Calculated properties

Crystal  Symmetry  System  Method  Remark  Result
a Si dangling bond (backed by three N) with B in place of the Si near the interface of Si3N4 on the polar faces of GaN  -  1.0 Å into the amorphous Si3N4 from interface 2, the N face, (000-1), of GaN against Si3N4  HSE06 hybrid DFT  one site in one model; not checked against measurements  passivation reaction energy (negative if exothermic) exchanging atoms with α-rhombohedral B and Si (Fermi level at mid-gap of GaN) 0.51 eV
bare W(110)  -  C atom (bonded to O and 2 C, and to W of the surface; one of 2 alike) of intact adsorbed hexafluoroacetylacetone (enol), coverage 0.88 per nm²  PBEsol ΔSCF on r2SCAN+rVV10 geometries  not checked against measurements  core-level C 1s binding-energy shift (relative to C bonded to O and 2 C in gaseous Hhfac, a mean over 2 such atoms, after adding the adsorbate-free surface's work function) -3.67 eV
Pt  Fm-3m  in shear on (110) along [1-10], other stresses relaxed  r2SCAN meta-GGA  a lower, probably false magnetic state was set aside; past the first instability in r2SCAN  volume change (at 21% shear strain) 0.9 %; volume change (at 22.8% shear strain) 0.9 %; volume change (at 24.5% shear strain) 1.0 %
hydroxylated alpha-Al2O3 (0001) carrying 15.3 × 10¹⁴ bridging OH/cm²  -  band of the O-H stretch of weakly hydrogen-bonded OH bonded to two Al (the 3rd highest in wavenumber of 3 such; one mode per cell) at the reacting site after the step Ru(dmbd)(CO)3 → Ru(dmbd)(CO)2* + CO (dmbd = 2,3-dimethylbutadiene), slab model with a cell area of 1.4 nm²  r2SCAN+rVV10  not checked against measurements; the product may have lower forms  infrared intensity (per cell, field normal to the surface) 150 km/mol
a-InZnO (In:Zn = 1:2)  -  O atom (bonded to 1 In and 3 Zn; 2.54 Å from the defect) at interstitial H (charge -1; as a hydroxyl; nearest metals Zn at 2.4 Å, In at 2.5 Å, Zn at 2.6 Å, In at 2.7 Å and Zn at 2.7 Å)  HSE06 on r2SCAN geometries  such values missed their lab check; a learned potential made the glass; it may ionize in a larger cell; metals trap two of the electrons, and in HSE06 such forms are almost never as stable as charge +1  quadrupole coupling C_Q of ¹⁷O 2.29 MHz
HCl etching of the In-O bond of the In(OH)2(H2O)-OZn(OH)(H2O)2 cluster (model of an In, Ga, Zn or Sn oxide, e.g. IGZO or ITO) in water  -  pathway with the new ligand coordinating to the metal first, 3 additional explicit waters, preformed etchant complex at 1 mol/L  LC-ωPBE-D3(BJ)/SMD//B3LYP-D4  this method missed its lab check; includes the metal's uptake of water; the metal may hold too few waters; forms with a further bridge, which can be much lower, were left out  Gibbs energy of the reactant complex relative to the separated reactants (25 °C) -63.5 kJ/mol; Gibbs energy of the intermediate relative to the separated reactants (with the bond whole and a new group other than water on the metal, 25 °C) -79.6 kJ/mol; Gibbs energy of the second transition state relative to the separated reactants (In-O breaks, 25 °C) -41.2 kJ/mol; Gibbs energy of the product complex relative to the separated reactants (25 °C) -64.8 kJ/mol
Co substituting for Zr in free-standing monolayer 1T-ZrS2  -  -  dielectric-dependent range-separated hybrid r2SCAN  such values missed their lab check  transition level above valence band (+1/0) 0.76 eV; transition level below conduction band (+1/0) 2.09 eV; transition level relative to the vacuum level (+1/0) -6.74 eV; transition level above valence band (0/-1) 1.18 eV; transition level below conduction band (0/-1) 1.67 eV; transition level relative to the vacuum level (0/-1) -6.32 eV
a parallel bilayer of MgCl2 on PtS2 in AbC BcA stacking  -  sites lettered from the bottom, anions in capitals, strained to a common lattice  HSE06 on r2SCAN+rVV10 geometries  not checked against measurements  theoretical band gap 2.63 eV
monoclinic hafnium(IV) oxide  #14  In-S pair (In_{Hf}–S_{O}), minimum-energy configuration at every charge state  DD-r2SCAN  not checked against measurements  lowest principal value of the elastic dipole (positive if it expands the crystal) (charge +3, Fermi level at the valence band top) 8.5 eV; middle principal value of the elastic dipole (positive if it expands the crystal) (charge +3, Fermi level at the valence band top) 19.5 eV; highest principal value of the elastic dipole (positive if it expands the crystal) (charge +3, Fermi level at the valence band top) 29.9 eV
pristine tetragonal W2N (001), isostructural with β-Mo2N  -  ordered monolayer of the amine C8H19N (R-NH2 → RNH2*, R = octyl), 5.46 molecules/nm², 1 per cell  rev-vdW-DF2  this kind of calculation missed its lab check; such tilts were far too large  tilt of the tails from the surface normal 21 degrees
clean (10-10)-oriented InN surface  -  reaction C3H8(g) → CH(CH3)2* + H* (dissociative adsorption; CH(CH3)2 goes to the In atom and H to the N atom) at two top atoms that face each other across a trough (bare In and bare N), 1.61 nm² simulation cell  RPBE//r2SCAN+rVV10  r2SCAN+rVV10 missed its lab check on barriers  activation barrier (from the adsorbed state) 0.98 eV; transition-state energy (relative to the separated reactants) 1.20 eV; reverse barrier 1.61 eV; overall barrier (largest rise from any state to a later one) 1.20 eV
rutile germanium(IV) oxide  #136  Fe atom occupying a Ge lattice site, charge +1, spin 3/2, about D2h symmetry, nucleus: Fe with 6 O at 1.84 to 1.88 Å, part of the defect and with the most spin  PBEsol on HSE06 geometries  transition-metal guests' couplings missed their lab check; not a gapped ground state in this method; the orbital term is left out, and may be large  isotropic ⁵⁷Fe hyperfine coupling a -11.9 MHz; axial ⁵⁷Fe hyperfine coupling b (A∥ = a + 2b) -0.57 MHz